Computed values

When AsLi3 [P63/mmc, hexagonal] (temperature: 300 K) is calculated with r2SCAN meta-GGA, the phonon frequency at 50% of cumulative κ_lat (grain size 100 nm) is 81 cm^-1 and the phonon frequency at 90% of cumulative κ_lat (grain size 100 nm) is 178 cm^-1.

We ran r2SCAN meta-GGA on BaGeIrO6 [P312, trigonal] (temperature: 600 K) and found that its phonon frequency at 50% of cumulative κ_lat (grain size 100 nm) is 64 cm^-1 and its phonon frequency at 90% of cumulative κ_lat (grain size 100 nm) is 245 cm^-1.

We ran r2SCAN meta-GGA on O6RhSr3Yb [R-3c, rhombohedral] (temperature: 600 K) and found that its phonon frequency at 50% of cumulative κ_lat (grain size 100 nm) is 76 cm^-1 and its phonon frequency at 90% of cumulative κ_lat (grain size 100 nm) is 196 cm^-1.

We ran r2SCAN meta-GGA on Sc2GeSe [R-3m] and found that its electrical resistivity at 300 K is 25.0 μΩ-cm.

When NbO4V [Cmm2, orthorhombic] is calculated with r2SCAN+U, the calculated lowest direct bandgap is 1.35 eV.

We ran HSE06 with spin–orbit coupling on holes in SnGe4O9 [C2] and found that its thermoelectric power at 600 K and a carrier density of 1e+18 cm⁻³ is 791 μV/K, its thermoelectric power at 600 K and a carrier density of 1e+19 cm⁻³ is 593 μV/K, its thermoelectric power at 600 K and a carrier density of 1e+20 cm⁻³ is 395 μV/K and its thermoelectric power at 600 K and a carrier density of 1e+21 cm⁻³ is 197 μV/K.

We ran r2SCAN meta-GGA on AgO4Te [P21/c, monoclinic] and found that its rms atomic displacement of silver per Cartesian direction at 298 K is 0.077 Å, its rms atomic displacement of tellurium per Cartesian direction at 298 K is 0.056 Å and its rms atomic displacement of oxygen per Cartesian direction at 298 K is 0.082 Å.

We ran r2SCAN with spin–orbit coupling on PTa [I41md, tetragonal] (remark: The undoped crystal's own electrons and holes change the coefficient by 10 μV/K or more up to 10²⁰ per cm³ at 300 K, up to 10²⁰ at 600 K and up to 10²¹ at 900 K, and the second set's often at heavier doping and lower temperature too. Those values, of which some even have their sign reversed, hang on the overlap, and on giving electrons and holes the same relaxation time. r2SCAN can close a real gap. HSE06 gives these bands no gap) and found that its S (undoped, 300 K) is -12 μV/K, its S (undoped, 600 K) is -20 μV/K and its S (undoped, 900 K) is -22 μV/K.

We ran r2SCAN with spin–orbit coupling on Cu2InO4Sc [P-3m1, trigonal] (remark: The undoped crystal's own electrons and holes change the coefficient by 10 μV/K or more up to 10¹⁹ per cm³ at 900 K, and the second set's often at heavier doping and lower temperature too. Those values hang on the gap, and on giving electrons and holes the same relaxation time. r2SCAN usually makes a gap too narrow. HSE06 gives these bands a gap of 2.10 eV) and found that its undoped electrical conductivity over relaxation time along the a axis at 600 K is 0.00088 ×10¹⁸ per Ω m s, its undoped electrical conductivity over relaxation time along the a axis at 900 K is 0.043 ×10¹⁸ per Ω m s, its intrinsic electrical conductivity in the c direction divided by the relaxation time at 600 K is 0.00031 ×10¹⁸ per Ω m s and its intrinsic electrical conductivity in the c direction divided by the relaxation time at 900 K is 0.012 ×10¹⁸ per Ω m s.

We ran r2SCAN+rVV10 on 1T-CCl2Gd2 and found that its energy above hull (E_hull) is 13 meV atom⁻¹, its cohesive energy is 5.55 eV/atom and its density ρ is 5.88 g/cm3.

When B6Ba7O18Sn [R-3, rhombohedral] is calculated with r2SCAN meta-GGA, the rms displacement of Ba along c at 298 K is 0.097 Å, the √⟨u_⊥c²⟩ of Ba at 298 K is 0.100 Å, the rms displacement of Sn along c at 298 K is 0.068 Å, the √⟨u_⊥c²⟩ of Sn at 298 K is 0.074 Å, the rms displacement of B along c at 298 K is 0.085 Å and the √⟨u_⊥c²⟩ of B at 298 K is 0.090 Å.

We ran r2SCAN+U on NiInF6 [P-1] (at 300 K) and found that its a-axis lattice thermal conductivity of a single 100 nm grain is 3.3 W m-1 K-1, its grain-interior phonon thermal conductivity parallel to b at 100 nm grain size is 3.7 W m-1 K-1 and its lattice thermal conductivity along the c axis within a single 100 nm grain is 4.0 W m-1 K-1.